PBEsol ΔSCF on r2SCAN+rVV10 geometries predicts that an Al atom (bonded to O and 2 C, and to Ni of the surface) of intact adsorbed AlMe2(OiPr) on pristine NiAl(110) (coverage 1.08 × 10¹⁴ cm⁻²) (remark: not checked against measurements) has a core-level Al 2p3/2 binding-energy shift (relative to Al bonded to O and 2 C in gaseous AlMe2(OiPr), after adding the adsorbate-free surface's work function) of -2.13 eV.